L12 MnNi3 / PBE / density of states N(E) averaged over approximately EF ± 0.2 eV 1.008 states/eV per atom / spin polarization near the Fermi level 0.69 % / largest single-site spin moment (m_max) 3.241 μ_B; vs experiment: ordered moment = 3.18 μB (for Mn, ordered alloy, average Mn moment)